Simulation summary

amorphous In-Zn oxide (In:Zn = 1:3), Zn atom (bonded to 4 O; 2.90 Å from the defect) at an O vacancy holding one H (charge -1; as H on metal; the missing O was bonded to 1 In and 3 Zn; nearest metals Zn at 1.5 Å, Zn at 2.0 Å, Zn at 2.1 Å, In at 2.1 Å and In at 3.5 Å)
functional: r2SCAN meta-GGA
remark: such values missed their lab check; a learned potential made the glass; it may ionize in a larger cell; metals trap two of the electrons, and in HSE06 such forms are almost never as stable as charge +1
⁶⁷Zn NMR quadrupolar coupling parameter C_Q: 17.1 MHz
η (EFG): 0.67

InGaZnO₄ in a low-density amorphous state at 5.24 g/cm³, Zn atom (bonded to 4 O at 1.92 to 2.09 Å), quenched, defect-free, sample ID 1
functional: HSE06 on r2SCAN geometries
remark: such values missed their lab check; a learned potential made the glass
⁶⁷Zn NMR quadrupolar coupling parameter C_Q: 31.1 MHz

amorphous phase of In-Ga-Zn-O with 1:1:4 cation stoichiometry, Zn atom (bonded to 4 O; 3.44 Å from the defect) at an O vacancy holding one H (charge -1; as H on metal; the missing O was bonded to 1 In, 1 Ga and 2 Zn; nearest metals Zn at 1.6 Å, In at 1.6 Å, Zn at 2.1 Å, Zn at 2.4 Å and Ga at 2.9 Å)
functional: HSE06 on r2SCAN geometries
remark: such values missed their lab check; a learned potential made the glass; it may ionize in a larger cell; metals trap two of the electrons, and in HSE06 such forms are almost never as stable as charge +1; the sign means little, as η is near 1
⁶⁷Zn NMR quadrupolar coupling parameter C_Q: -24.5 MHz

amorphous phase of In-Ga-Zn-O with 5:1:6 cation stoichiometry, Zn atom (bonded to 3 O and 1 H; to 4 O without the defect; 1.72 Å from the defect) at interstitial H (charge -1; as H on metal; nearest metals Zn at 1.7 Å, Zn at 1.7 Å, Ga at 2.8 Å, Zn at 3.0 Å and In at 3.1 Å)
functional: LAK on r2SCAN geometries
remark: such values missed their lab check; a learned potential made the glass; usually not the lowest form at this charge
⁶⁷Zn NMR quadrupolar coupling parameter C_Q: 18.8 MHz

amorphous phase of In-Ga-Zn-O with 1:1:2 cation stoichiometry, Zn atom (bonded to 4 O; 3.90 Å from the defect) at an O vacancy holding one H (charge +1; as H on metal; the missing O was bonded to 2 In and 2 Zn; nearest metals Zn at 1.9 Å, In at 2.1 Å, In at 2.5 Å, Zn at 3.0 Å and Ga at 3.4 Å)
functional: r2SCAN meta-GGA
remark: such values missed their lab check; a learned potential made the glass
⁶⁷Zn NMR quadrupolar coupling parameter C_Q: -5.8 MHz
η (EFG): 0.10

amorphous In-Ga-Zn oxide (In:Ga:Zn = 4:2:3), Zn atom (bonded to 4 O at 1.91 to 2.08 Å), defect-free, quenched sample 4
functional: r2SCAN meta-GGA
remark: such values missed their lab check; a learned potential made the glass
⁶⁷Zn NMR quadrupolar coupling parameter C_Q: -19.7 MHz
η (EFG): 0.29

amorphous phase of In-Ga-Zn-O with 1:3:6 cation stoichiometry, Zn atom (bonded to 4 O at 1.93 to 2.24 Å), quenched, defect-free, sample ID 1
functional: r2SCAN with semicore states
remark: such values missed their lab check; a learned potential made the glass
⁶⁷Zn NMR quadrupolar coupling parameter C_Q: 37.6 MHz